Simulation summary

| Compound | Space group | Case | Method | Remark | E_surf [J m-2] |
|---|---|---|---|---|---|
| C14 Laves phase ScTc2 | - | (10-10)-oriented surface, 9.0-Å-thick slab | WC | doubtful: it includes the strain energy of another functional's geometry | 2.33 |
| VMo3 | Fm-3m | (110) surface, 8.7 Å film | PBEsol | - | 3.13 |